Simulation summary

F8Mn3Tl2 (R-3m), wavelength: 193 by HSE06 with independent particles, at long wavelengths → long-wave refractive index by independent particles on HSE06's bands 1.60, long-wave birefringence by independent particles on HSE06's bands 0.020